Computed values

We ran r²SCAN on Ni3CoSi2 (P21/m, #11) and found that its ΔE_f is -0.47 eV atom⁻¹. We ran r²SCAN on TeO3 (P-1, #2) and found that its G is 36 GPa and its E-modulus is 89 GPa. We ran r²SCAN on SmCoSi (P4/nmm) and found that its ρ_calc is 7.15 g/cm^3, its formation energy ΔE_cp relative to the most competing phases is -54 meV/atom and its electronic density of states at the Fermi level N(E_F) is 0.35 per eV per atom. When Mn2HfC2 (P-421m, #113) is calculated with PET-OMat, harmonic, on a structure that the potential relaxed and DFT didn't, the frequency of the softest zone-centre optic mode with a machine-learning interatomic potential (negative when imaginary) is 26 cm^-1, the highest Γ-point phonon frequency without LO-TO splitting (machine-learning potential) is 757 cm^-1, the lowest cell-doubling zone-boundary phonon frequency (MLIP, imaginary modes shown as negative) is 11 cm^-1, the MLIP minimum phonon frequency ω_min (negative if imaginary, otherwise 0) is 0 cm^-1, the phonon ω_max (MLIP) is 758 cm^-1 and the average phonon frequency from a machine-learning interatomic potential is 342 cm^-1. When Mo3WN6 (C2/m, #12) is calculated with r²SCAN, the average volume per atom is 10.8 Å3/atom. We ran r2SCAN+rVV10 on the (211) surface of MgTe (P42/mmc) and found that its ionization potential (IP) is 5.99 eV. When TaGe9 (Cmcm, #63) is calculated with PET-MAD, harmonic, on a structure that the potential relaxed and DFT didn't, the frequency of the softest zone-centre optic mode with a machine-learning interatomic potential (negative when imaginary) is 7 cm^-1, the highest Γ-point phonon frequency without LO-TO splitting (machine-learning potential) is 295 cm^-1, the lowest cell-doubling zone-boundary phonon frequency (MLIP, imaginary modes shown as negative) is -66 cm^-1, the MLIP minimum phonon frequency ω_min (negative if imaginary, otherwise 0) is -66 cm^-1 and the phonon ω_max (MLIP) is 295 cm^-1. When In2GeSe5 (Pc, #7) is calculated with r2SCAN+rVV10, the average volume per atom is 28.6 Å3/atom. When Cu2Bi2Se5 (P-3m1, #164) is calculated with r2SCAN+rVV10, the ΔE_f is -0.31 eV atom⁻¹. When In2PtSe5 (I41/amd, #141) is calculated with r2SCAN+rVV10, the ΔE_f is -0.56 eV atom⁻¹. We ran r²SCAN on AlLaCa3As4 (P-6m2, #187) and found that its average volume per atom is 26.8 Å3/atom. When InMo2Ti (P4/nmm, #129) is calculated with r²SCAN, the average volume per atom is 17.9 Å3/atom.